The Ti_Hf-Sn_Hf complex in monoclinic HfO2 (charge -1, spin 1/2, about C1 symmetry, nucleus: Hf with 7 O at 2.05 to 2.25 Å, 3.38 Å from the atom with the most spin) was studied in hybrid DFT (HSE06) (remark: hardly checked against measurements for such a metal; the isotropic part lacks core polarization), where its ¹⁷⁷Hf Fermi contact hyperfine interaction equals 9.80 MHz and its ¹⁷⁷Hf anisotropic hyperfine parameter b (A∥ = a + 2b) equals -0.24 MHz.

An O atom (neighbours Ga at 1.87 Å (which has 4 O), Ga at 1.88 Å (4 O), Zn at 1.93 Å (4 O); 2.53 Å from the defect) at an O vacancy (charge 0; the missing O was bonded to 2 Ga and 1 Zn; nearest metals Ga at 1.6 Å, Ga at 1.6 Å, Zn at 2.3 Å, Ga at 2.9 Å and Ga at 3.2 Å) in amorphous Ga-Zn oxide (Ga:Zn = 5:1) (1 eV broadening, energy scale calibrated to ZnO's measured peak) was studied in r2SCAN with half a core hole (remark: not checked against measurements; a learned potential made the glass), where its O K-edge absorption cross section at the 1st of 5 peaks equals 1.00 Mb, its peak absorption cross section at the oxygen K edge (2nd peak out of 5) equals 1.17 Mb, its O K-edge XANES peak cross-section (peak 3 of 5) equals 1.09 Mb, its O K-edge absorption cross section at the 4th of 5 peaks equals 0.65 Mb and its O K-edge absorption cross section at the 5th of 5 peaks equals 0.48 Mb.